compound	symmetry	system	lab value	method	remark	result
orthorhombic tantalum nickel telluride (TaNiTe5)	No. 63	hole transport	-	r²SCAN + SOC	The undoped crystal's own electrons and holes change the coefficient by 10 μV/K or more up to 10²¹ per cm³ at 300 K, up to 10²¹ at 600 K and up to 10²¹ at 900 K, and the second set's often at heavier doping and lower temperature too. Those values, of which some even have their sign reversed, hang on the overlap, and on giving electrons and holes the same relaxation time. r2SCAN can close a real gap. HSE06 gives these bands no gap	thermoelectric power at 900 K and a carrier density of 1e+18 cm⁻³ -5 μV/K; thermoelectric power at 900 K and a carrier density of 1e+19 cm⁻³ -5 μV/K; thermoelectric power at 900 K and a carrier density of 1e+20 cm⁻³ -5 μV/K; thermoelectric power at 900 K and a carrier density of 1e+21 cm⁻³ -3 μV/K
monoclinic sodium manganese indium chloride (NaMn2InCl6)	No. 15	-	-	r²SCAN + SOC	-	orbital magnetic moment of manganese with spins along the b axis 0.005 μ_B; orbital moment per Mn atom for M ∥ [−0.43 0 1] 0.005 μ_B
CoZr2S4	Cm	-	-	DFT (r2SCAN)	-	paramagnetic Curie–Weiss temperature 207 K
monoclinic strontium gold scandium sulfide (SrAuScS3)	No. 11	Au-197 Mossbauer data	-	DFT (r2SCAN)	-	Au quadrupole splitting 2.76 mm/s; Vzz(Au) 25.5 ×10²¹ V/m²; asymmetry parameter η of the Au EFG tensor 0.35
PbAu2S4	I41/a	-	-	DFT (r2SCAN)	-	Vzz(Au) 23.8 ×10²¹ V/m²; asymmetry parameter η of the Au EFG tensor 0.27; magnitude of CQ(Au) 315 MHz; frequency of the uppermost Au NQR line 160 MHz
orthorhombic ZnCu2SiTe2Se2	No. 42	-	-	DFT (r2SCAN)	-	root-mean-square displacement of copper atoms along a at 298 K 0.125 Å; square root of the b-axis mean-square displacement of Cu at 298 K 0.127 Å; √⟨u_c²⟩ of Cu at 298 K 0.126 Å; root-mean-square displacement of zinc atoms along a at 298 K 0.129 Å; square root of the b-axis mean-square displacement of Zn at 298 K 0.112 Å; √⟨u_c²⟩ of Zn at 298 K 0.120 Å
triclinic Ag2VO6As	No. 2	Mo_V center	-	r²SCAN with HSE06 band edges	further charges may be stable	classical hole capture barrier from the configuration coordinate diagram (initial charge 0) 0.77 eV
trigonal calcium lead mercury chloride (CaPbHgCl6)	No. 163	-	-	r²SCAN+rVV10	-	Vzz(Hg) 0.58 ×10²¹ V/m²; asymmetry parameter η of the Hg EFG tensor 0.00; magnitude of CQ(Hg) 5.43 MHz; frequency of the uppermost Hg NQR line 2.72 MHz
CeIrI	P-3m1	193Ir Mössbauer spectrum	-	r²SCAN+rVV10	-	Ir quadrupole splitting 2.04 mm/s; Vzz(Ir) 13.2 ×10²¹ V/m²; asymmetry parameter η of the Ir EFG tensor 0.00
trigonal rubidium calcium mercury bromide (Rb3CaHg2Br9)	No. 164	-	-	r²SCAN+rVV10	-	magnitude of CQ(Hg) 1.17 MHz; frequency of the uppermost Hg NQR line 0.583 MHz
Sc2IrO6	P42/mnm	-	-	DFT (r2SCAN)	-	magnitude of CQ(Ir) 35.8 MHz; frequency of the uppermost Ir NQR line 17.9 MHz
La7ReCl12	R-3	-	-	r²SCAN+rVV10	-	electron effective mass in the ab plane 29 m_e; electron effective mass along [001] 0.72 m_e
Sb2O3	Pccn	Fe on Sb's site	-	r²SCAN with HSE06 band edges	further charges may be stable	(-1/-2) charge transition level below the CBM 0.25 eV
rhombohedral strontium manganese oxide (Sr6Mn5O15)	No. 155	-	-	DFT (r2SCAN)	-	spin wave (SW) bandwidth WSW 73 meV; maximum spin-wave velocity 17 km s⁻¹
triclinic Zr2ON2	No. 1	Nb_Zr center, site 1a at 0.0 0.49 0.51, in the growth that favours it most	-	r²SCAN with HSE06 band edges	further charges may be stable	charge-state +1 formation energy (EF at the VB maximum) -1.48 eV
monoclinic Be2KB3O7	No. 15	at 300 K	-	DFT (r2SCAN)	-	lattice thermal conductivity 4.7 W/(m·K); κL (isotopically pure) 4.8 W/(m·K); lattice thermal conductivity κL for 100 nm grains 3.7 W/(m·K); lattice contribution to the thermal diffusivity 2.2 mm²/s; heat-capacity-weighted anharmonic linewidth-to-frequency ratio in percent 1.6
P-4m2 AlInP2(001) [zincblende (100)] on I-42d ZnGeAs2(100), fit 3	-	-	-	r²SCAN+rVV10 with HSE06 band edges	not checked against measurements	valence-band edge of AlInP2 above that of ZnGeAs2 -0.79 eV; conduction-band edge of AlInP2 above that of ZnGeAs2 0.38 eV
monoclinic lithium magnesium osmium oxide (Li3Mg2OsO6)	No. 12	Os-189 Mossbauer data	-	DFT (r2SCAN)	-	Mössbauer quadrupole coupling of osmium 2.27 mm/s; Vzz(Os) 3.19 ×10²¹ V/m²; asymmetry parameter η of the Os EFG tensor 0.43
orthorhombic ruthenium silicide (Ru2Si3)	No. 60	-	band gap = 0.7 eV (orthorhombic, resistivity vs temperature)	GW (G0W0@r²SCAN)	-	computed band gap Eg 0.92 eV
PbSnTe2	R3m	Bi on Pb's site	-	hybrid DFT (HSE06)	further charges may be stable	(+1/-1) charge transition level above the VBM 0.07 eV; (+1/-1) charge transition level below the CBM 0.46 eV
monoclinic barium indium bismuth phosphide (Ba2In2Bi2P)	No. 12	-	-	r²SCAN+rVV10	-	luminous transmittance of a 10 nm thick film 35 %
Y12Co6Te	Im-3	-	-	DFT (r2SCAN)	-	mean spins by Hirshfeld partitioning (Co) 0.85 μB
tetragonal Ni-Ir compound NiIr	No. 123	Ir-193 Mossbauer data	-	DFT (r2SCAN)	-	Ir quadrupole splitting 1.09 mm/s; Vzz(Ir) 7.06 ×10²¹ V/m²; asymmetry parameter η of the Ir EFG tensor 0.00
orthorhombic Ti-Ru-Pt compound Ti4Ru3Pt	No. 47	-	-	DFT (r2SCAN)	-	Vzz(Pt) 5.20 ×10²¹ V/m²; asymmetry parameter η of the Pt EFG tensor 0.22